Calculated properties

| crystal | space group | case | method | remark | result |
|---|---|---|---|---|---|
| Pb2Si2CGe3 | Cmm2 | - | PBEsol | doubtful: it includes the strain energy of another functional's geometry | formation energy 0.47 eV atom⁻¹ |
| beta-Zr | Im-3m, no. 229 | at 1.5 GPa | PBE | - | DOS within ~0.2 eV of EF 1.767 states/eV per atom; average band velocity magnitude at EF 4.078 10⁵ m/s |
| MoCSi | I4mm | - | PBEsol | - | mean atomic volume 11.4 Å³ per atom |
| 3R-TaS2 | - | at 2 GPa | r2SCAN+D3(BJ) | - | DOS within ~0.2 eV of EF 0.729 states/eV per atom; average band velocity magnitude at EF 2.780 10⁵ m/s |
| MoSeTe | - | sheet, +2.4% biaxial strain in its plane | HSE06@PBE | doubtful | ionization potential (IP) 5.69 eV |
| InAlO3 (indium aluminum oxide) | R32, no. 155 | - | PBEsol | - | electron effective mass 0.26 m₀ |
| In4Ga3PAs6 | R3m, no. 160 | - | PBE | - | lattice parameter along the a axis 4.222 Å; c-axis lattice parameter 72.54 Å; ρ_calc 5.111 g/cm³; average nearest-neighbor distance 2.548 Å; minimum first-shell coordination distance d_min of In 2.576 Å; d_max from In to its first coordination shell 2.676 Å |
| ordered Ge0.8Si0.2 | Imma, no. 74 | - | Tersoff (force field) | - | mean atomic volume 22.1 Å³ per atom |